r2SCAN ΔSCF predicts that Cl on Se's site next to Cl on Se's site in 2H-WSe2 [P63/mmc] (2H polytype, at the measured lattice, charge 0, atom: Se with 3 W at 2.52 to 2.55 Å and 1 Cl at 3.24 Å, 3.2 Å from the defect) (remark: such values missed their lab check, which had only other elements) has a change in selenium 3d binding energy from its perfect-crystal value of 0.04 eV, an initial-state contribution to the Se 3d core-level shift relative to the perfect crystal of 0.08 eV and a screening contribution to the Se 3d binding-energy shift with respect to the pristine crystal of -0.04 eV.